TaZr2HfO8 [I-42m]
functional: PBE
remark: doubtful
average DOS within approximately ±0.4 eV of the Fermi level: 0.370 states/eV per atom

magnesium germanium nitride (11-20) [P3m1], film 6.5 angstroms in thickness
functional: PBE
γ_surf: 1.09 J/m²

Li3Ti8O16 [P-4m2], neutral O vacancy (site 4 of 4), 27-atom cell, from the pure elements
functional: PBE
remark: doubtful: it includes the strain energy of another functional's geometry
E_form: 5.91 eV

ordered Hf0.5Zr0.5Si (010) [Pmc2_1], film 5.2 angstroms in thickness
functional: PBEsol
work function Φ: 4.04 eV

PdTa2Se6, Cl substitutional on Se (site 3 of 3) in a sheet, with 16.7% chlorine
functional: PBEsol
average DOS within approximately ±0.4 eV of the Fermi level: 0.283 states/eV per atom

indium(III) antimonide, (110) thin film, ~9 Å thick
functional: LDA
E_vac − E_VBM: 4.74 eV

In2Ag9Au [P4/mmm], neutral In-on-Ag antisite (site 2 of 4), 24-site supercell
functional: LDA
remark: doubtful
average DOS within approximately ±0.4 eV of the Fermi level: 0.295 states/eV per atom

InAlN2 [P3m1], (11-20) surface, 5.0 Å film
functional: PBEsol
γ_surf: 1.67 J/m²